Compound & Symmetry & Case & measured & Theory & Remark & Result \\
\hline
Ag$_{4}$Cu$_{3}$ & C2/m & - & - & DFT (r2SCAN) & - & cell parameter a 9.528 angstrom; unit-cell parameter b 2.871 angstrom; length of lattice vector c 7.591 angstrom; mass density 9.952 g/cm3; avg. NN distance r$_{NN}$ 2.594 angstrom; lattice parameter β (conventional cell) 91.01 deg \\
GeSi8C & R3m & Ga substituting for Si (site 1 of 8), 1 in 32 & - & DFT (PBEsol) & - & substitution energy 0.58 eV \\
TiIrCoAl & P4mm & - & - & DFT (LDA) & - & DOS near E$_{F}$ (about ±0.2 eV) 0.608 states/eV per atom; Fermi-surface average of v$_{F}$ 2.409 10⁵ m/s \\
Zr2AsN & P4/mmm & (110) surface, 5.0 Å film & - & DFT (PBEsol) & - & DOS near E$_{F}$ (about ±0.2 eV) 0.520 states/eV per atom \\
Fe$_{4}$Ge & I4/m & (110)-oriented surface, 8.7 Å thick film & - & DFT (PBEsol) & - & DOS near E$_{F}$ (about ±0.2 eV) 0.856 states/eV per atom; spin polarisation near the Fermi level -27.41 %; maximum site-projected spin moment 2.596 μ_B \\
TaNb2WS8 & R3m & Cl substituting for S (site 5 of 8), 1 in 24 & - & HSE06+D3(BJ) & - & substitution energy -0.46 eV \\
PdAu8 & - & (110) film, about 12 Å thick ({100} on the underlying cubic axes), with Cu for the outermost Au & - & hybrid DFT (HSE06) & - & calculated electronic band gap 0.00 eV \\
BaZn2AsSb & P4/nmm & (100) surface, 7.3 Å film & - & hybrid DFT (HSE06) & - & work function 3.64 eV \\
AsIn$_{3}$NSb & Cm & (010)-oriented surface, 8.2 Å thick film & - & r2SCAN+SOC & - & EA 4.18 eV \\
Ba$_{4}$GeSiTe$_{8}$ & Pm & - & - & rVV10 & doubtful & effective mass of electrons 0.33 mₑ \\
Ge$_{3}$Nb$_{3}$Ti$_{2}$ & P6$_{3}$/mcm & Mo$_\text{Ti}$ defect, 1 out of 8 & - & SevenNet-0 (machine-learned potential) & - & substitution energy 0.81 eV \\
Co$_{6}$S$_{8}$Sr & R$\bar{3}$ & neutral V$_\text{Co}$ defect, 30 atoms/cell & - & DFT (PBEsol) & doubtful: the average over energy may be far from the value at the Fermi level itself, and can even change the other way & DOS near E$_{F}$ (about ±0.4 eV) 0.632 states/eV per atom \\
Hg2Sb2O7 & Fd-3m & - & - & hybrid DFT (HSE06) & - & cell parameter a 10.38 angstrom \\
AlMo$_{6}$Ti$_{2}$ & C2/m & (110)-oriented surface, 8.3 Å thick film & - & DFT (LDA) & - & DOS near E$_{F}$ (about ±0.2 eV) 1.032 states/eV per atom \\
Y4ScSe4 & I4/m & (110) surface, 18.5 Å film & - & hybrid DFT (HSE06) & - & work function 3.03 eV \\
C$_{2}$InNb$_{4}$P & P$\bar{6}$m2 & - & - & rev-vdW-DF2 & - & DOS near E$_{F}$ (about ±0.4 eV) 0.413 states/eV per atom \\
tantalum(IV) selenide (TaSe$_{2}$) & C2/m & - & TaSe2 (phase not stated): bulk modulus 44 GPa & rVV10 & - & incompressibility 44 GPa \\
AgBaMg$_{2}$Zn & I4mm & Au$_\text{Ag}$ defect, 1 out of 9 & - & optB88-vdW & doubtful: it includes the strain energy of another functional's geometry & substitution energy -1.04 eV \\
SbSc$_{2}$Te & R3m & (11$\bar{2}$0)-oriented surface, 6.0 Å thick film & - & rev-vdW-DF2 & - & work function 4.10 eV \\
P$_{3}$Rb$_{2}$ & Fmmm & neutral V$_\text{P}$ defect (site 1 of 2), P-rich case, periodic cell with 30 atoms & - & SevenNet-l3i5+D3(BJ) (machine-learned potential) & - & formation enthalpy -0.07 eV \\
Ti2VS3 & P6322 & - & - & PET-OMat-S (machine-learned potential) & - & G$_{H}$ 97.29 GPa; polycrystalline Young's modulus (Hill) 232.7 GPa; max. Γ phonon freq. (computed cell) 382.8 1/cm; E$_{mix}$ (ref. TiS and VS, both P63/mmc) 5.195 meV/atom; isotropic Poisson ratio (VRH) 0.196; aggregate compressional wave velocity V$_{P}$ 7.415 km/s \\
CoCu$_{2}$Ni & P$\bar{6}$m2 & (11$\bar{2}$0)-oriented surface, 6.2 Å thick film & - & DFT (r2SCAN) & - & work function 4.44 eV \\
BaBi$_{2}$SrZn & Cmc2$_{1}$ & - & - & PBEsol+D3(BJ) & doubtful: it includes the strain energy of another functional's geometry & formation enthalpy -0.70 eV/atom \\
Ge$_{3}$SeTe$_{2}$ & P3m1 & (11$\bar{2}$0)-oriented surface, 4.1 Å thick film & - & BEEF-vdW & - & calculated electronic band gap 0.88 eV \\
BrInO$_{4}$Sb$_{2}$ & P4/mmm & neutral Sb$_\text{In}$ defect, 32 atoms/cell & - & PBEsol+D3(BJ) & - & calculated largest energy gap near the Fermi level 0.765 eV; calculated energy gap between occupied and unoccupied states 0.765 eV \\
CNNbTa & P6$_{3}$mc & neutral V$_\text{C}$ defect, 32 atoms/cell & - & TM & - & DOS near E$_{F}$ (about ±0.4 eV) 0.325 states/eV per atom \\
Pt3TeS2Se3 & Cm & - & - & rVV10 & - & formation enthalpy -0.37 eV/atom \\
melilite-type Ba$_{2}$CuGe$_{2}$O$_{7}$ & - & - & - & HISS & - & magnetization M 0.08 μB/atom \\
platinum monosilicide (PtSi) & - & (100)-cut slab, thickness ≈ 8 Å, Ge substituted for the outermost Si & - & rev-vdW-DF2 & - & work function 4.95 eV \\
Al$_{3}$GaLa & I4mm & (100)-oriented surface, 10.6 Å thick film & - & BEEF-vdW & - & work function 3.94 eV \\
AlInNSb & P3m1 & (11$\bar{2}$0)-oriented surface, 7.8 Å thick film & - & hybrid DFT (HSE06) & - & calculated minimum direct band gap 0.446 eV \\
Al$_{9}$Co$_{4}$Ni$_{2}$ & R3 & - & - & BEEF-vdW & - & DOS near E$_{F}$ (about ±0.4 eV) 0.652 states/eV per atom; E$_{mix}$ (ref. Co$_{2}$Al$_{3}$ and Ni$_{2}$Al$_{3}$, both P$\bar{3}$m1) -3.852 meV/atom \\